[scalar-relativistic LDA] an isolated pair of neutral Rb and Xe atoms, lowest electronic state found, relative to the separate atoms (remark: not checked against measurements): energy relative to the separated atoms at R = 1.3 Å = 92.84 eV, energy relative to the separated atoms at R = 1.4 Å = 67.43 eV, energy relative to the separated atoms at R = 1.5 Å = 49.68 eV, energy relative to the separated atoms at R = 1.6 Å = 36.64 eV, energy relative to the separated atoms at R = 1.8 Å = 20.07 eV, energy relative to the separated atoms at R = 2 Å = 10.91 eV
[transition-state theory on r2SCAN+rVV10] methylated a-SiO2 (SiOCH model) with 2.8 Si-CH3 and 1.4 OH per nm², reaction O-H* + Ru(dmpd)2 → O-Ru(dmpd)* + Hdmpd (Ru(dmpd)2 = bis(2,4-dimethylpentadienyl)ruthenium) at a full inhibitor layer of acetic acid (bound by AcOH + OH* → C2H3O2* + H2O; 0.7 per nm²), 1.45 nm² cell, gas at 10 Pa (remark: not checked against measurements; a higher saddle may lie on the way; from a constrained structure, not a true saddle; one patch of a glass that a learned potential made; the slab may have a lower form; the true top may be higher; with estimated vibrations): log10(net TOF / s⁻¹) at 150 °C, without competing reactions = -25.2, log10(net TOF / s⁻¹) at 250 °C, without competing reactions = -20.5, log10(net TOF / s⁻¹) at 350 °C, without competing reactions = -17.3
[DFT-HSE06] InGaZnO4 [P2/m], Ag on Ga's site, with its cations ordered, net spin 0 μB at charge 0 and 1 μB at charge -1 (remark: such values missed their lab check): emission FWHM at 0 K for hole capture in charge state -1 = 0.47 eV
[r2SCAN+rVV10] one Sb atom on a free-standing 1H-WSe2 sheet missing one complete WSe_6 trigonal prism (remark: not checked against measurements; the empty opening is metastable; the atom falls into the opening, which then holds it; leaving the opening costs more): barrier to cross the sheet from its landing position = 0.00 eV
[PBE0-D3(BJ)//ωB97X-D3(BJ)] the gas-phase reaction C6H5NH2 + SiH(NH2)3 → H2 + Si(NH2)3(NHC6H5), second reactant: a molecular model of a hydride on nitride; surface modeled: silicon nitride (remark: not checked against measurements): ΔH‡ (298 K, singlet path, vs. separated reactants) = 124.8 kJ/mol
[LAK on r2SCAN geometries] amorphous In-Ga-O with In:Ga = 1:2, In atom (neighbours O at 2.05, 2.12, 2.13, 2.13 and 2.32 Å; nearest metal In at 3.35 Å; 3.89 Å from the defect) at an O vacancy holding one H (charge 0; as H on metal; the missing O was bonded to 3 In and 1 Ga; nearest metals Ga at 1.8 Å, In at 2.2 Å, In at 2.4 Å, In at 2.8 Å and Ga at 3.0 Å) (remark: not checked against measurements; a learned potential made the glass; the isotropic part lacks core polarization; this form is never the stable one in HSE06): ¹¹⁵In hyperfine tensor average (Axx + Ayy + Azz)/3 = 66.1 MHz, principal hyperfine parameter Aii of ¹¹⁵In (smallest in magnitude) = 64.0 MHz, principal value of A(¹¹⁵In) with the second-largest magnitude = 64.1 MHz, A_max(¹¹⁵In) (hyperfine principal value of largest magnitude) = 70.1 MHz
[r2SCAN-D4//ωB97X-D3(BJ)] the reactant complex of the gas-phase ligand exchange SnCl4 + AlI3 → SnCl3I + AlClI2, singlet (remark: not checked against measurements): 298 K enthalpy referenced to the isolated reactants = -28.0 kJ/mol
[HISS] O vacancy near the amorphous Al2O3/amorphous SiO2 interface, 1.2 Å into the amorphous Al2O3 from interface 1, at a site bonded to 3 Al (remark: one site in one model; a nearby site is lower; a lower state of another sort isn't counted; includes a wider rearrangement of the stack; a lower structure may be missing; the same calculation in HSE06 missed its lab check): spacing of the (q/q−1) and (q+1/q) charge transition levels, U_eff = ε(q/q−1) − ε(q+1/q), at q = +1 = -0.23 eV
[ωB97X-D3(BJ)] gas-phase reaction Al(CH3CH(CH3)O)(CH3)2 + Si(OCH3)(OSiH3)3 → Al(OSi(OSiH3)3)(CH3CH(CH3)O)(CH3) + C2H6, second reactant: a molecular model of a methoxy group; surface modeled: silica: S(TS) − S(separated reactants) at 298 K and 1 bar on the singlet spin surface = -273.3 J/(mol K), ZPE contribution to ΔH‡ relative to the separated reactants on the singlet surface = 5.4 kJ/mol
[rev-vdW-DF2] GeF4 on clean Cu(111), coverage 1.14 per nm², reacted: split into GeF3 (on Cu) and F (on Cu), 1 Ge-F bond opened (remark: the same calculation in r2SCAN+rVV10 missed its lab check; other products may be lower): adsorption energy of the reacted state relative to the gas-phase molecule (negative if exothermic) = -1.09 eV
[scalar-relativistic ωB97M-V] single gas-phase pair of neutral S and Rh atoms, lowest electronic state found, head-on collision, by centre-of-mass energy (remark: not checked against measurements): distance of closest approach at 1000 eV = 0.547 angstrom, distance of closest approach at 3000 eV = 0.3746 angstrom
[transition-state theory on r2SCAN+rVV10 with PBEsol's prefactor] isolated Cu atom adsorbed at the B-type ledge of Rh(111) (triangular microfacet geometry) (remark: this method missed its lab check on barriers; the slab's magnetism may be an artefact; only a scale, as the barrier is under 3 kT): on-terrace surface-diffusion hopping rate per path at 250 °C = 1.2e+11 s⁻¹, on-terrace surface-diffusion hopping rate per path at 400 °C = 2.3e+11 s⁻¹
[r2SCAN+rVV10] a free-standing (100) film of 8 cation layers cut from tetragonal (P42/nmc) HfO2, indexed on a 3.6 × 3.6 × 5.2 Å cell, with 1 × (O replaced by 2 Cl) on each face per 37 Å² cell (remark: not checked against measurements; it may have no barrier to the lower form; only metastable): surface energy per unit area (mean of both faces, relative to the crystal and free HCl and H2O at 0 K) = 0.73 J/m^2, energy with respect to the bulk monoclinic (P21/c) phase and isolated HCl and H2O molecules at 0 K = 338.4 meV per cation, energy relative to the most stable structure found for this film = 27 meV per cation, size of the vacuum-level shift from one face to the other = 0.00 eV
[ωB97M-V/SMD//B3LYP-D4] water-induced splitting of the Si–N linkage of Si(NH2)2(OH)-NHSiH3 (a molecular model of silicon nitride) in aqueous media, 3 further explicit waters, in pure water, associative path (remark: this method missed its lab check; ωB97M-V's Si-N barriers are far below those from measured etch rates): in vacuo electronic energy contribution to the free energy of activation at 25 °C = 94.3 kJ/mol, contribution of implicit solvation to the free energy of activation at 25 °C = -87.3 kJ/mol, zero-point correction to the Gibbs free energy barrier at 25 °C = 10.9 kJ/mol, thermal enthalpy contribution to the Gibbs free energy of activation at 25 °C = 0.8 kJ/mol, entropic barrier −TΔS‡ at 25 °C = 40.0 kJ/mol
[CCSD(T)//ωB97X-D3(BJ)] the gas-phase dissociation RuF(CO) → Ru(CO) + F (remark: not checked against measurements): bond dissociation energy at 0 K = 4.40 eV
[PBE0-D3(BJ) on r2SCAN+rVV10 geometries] amorphous AlN, reaction Al-N + HBr → Al-Br + H-N of one molecule with one Al-N bond, at one 1.9 Å bond picked as typical, with the attacked Al bonded to 4 N, and the leaving N to 4 Al at angles of 112°, 116° and 121° to the bond (remark: a learned potential made the glass): calculated Eg(Γ) before the molecule arrives = 4.45 eV